monoclinic HfO2 in P2_1/c, Sn(Hf)-Al(Hf) pair, charge 0, spin 1/2, about C1 symmetry, nucleus: O with 1 Al at 1.85 Å and 2 Hf at 2.04 to 2.13 Å, 2.64 Å from the atom with the most spin by HSE06 hybrid DFT (remark: a lower, rearranged state exists) => isotropic ¹⁷O HFCC -6.80 MHz, ¹⁷O dipolar hyperfine coupling T (A∥ = a_iso + 2T) -6.06 MHz, ¹⁷O NQCC -1.11 MHz, EFG asymmetry (Vxx − Vyy)/Vzz 0.41, atomic spin population (Voronoi partitioning) 0.033 electrons, s-orbital spin population in the atom's PAW sphere 0.001 electrons
the reaction SiI3N(CH3)2* → N(CH3)2* + SiI3* on Si-terminated hexagonal MoSi2(10-11) by harmonic transition-state theory on RPBE//rev-vdW-DF2 (remark: the surface itself rearranges; an adsorbate has partly split) => lg(k_rev/s⁻¹) at 300 °C, site-normalised, unit coverages -4.7
C in Fd-3m, Fe on C's site, charge +1, spin 1/2, about D2d symmetry, nucleus: C with 4 C at 1.54 to 1.55 Å, 2.96 Å from the atom with the most spin, mean of 12 alike by HSE06 hybrid DFT => ¹³C Fermi contact term a -1.29 MHz, b(¹³C) (where A∥ = a + 2b) 0.94 MHz, atomic spin population (Voronoi partitioning) -0.001 electrons, p-projected spin magnetization within the atom's PAW sphere -0.001 electrons
α-cristobalite SiO2(101) with 4.9 single silanols per nm², reaction O-H* + SiH3Me → O-SiH2Me* + H2 (first ligand exchange), 1.63 nm² cell by transition-state theory on HSE06-D3(BJ)//r2SCAN+rVV10 with a ωB97M-V cluster correction (remark: r2SCAN+rVV10 missed its lab check on barriers) => log_10 r for barrier crossing from the gas phase (r in s⁻¹ per unoccupied site, p = 1 Torr, T = 100 °C) -16.9, log_10 r for barrier crossing from the gas phase (r in s⁻¹ per unoccupied site, p = 1 Torr, T = 200 °C) -13.0, log_10 r for barrier crossing from the gas phase (r in s⁻¹ per unoccupied site, p = 1 Torr, T = 300 °C) -10.5, log_10 r for barrier crossing from the gas phase (r in s⁻¹ per unoccupied site, p = 1 Torr, T = 400 °C) -8.7, log10 of the rate constant (s⁻¹) for reaction from the adsorbed state at 100 °C -11.2, log10 of the rate constant (s⁻¹) for reaction from the adsorbed state at 200 °C -6.5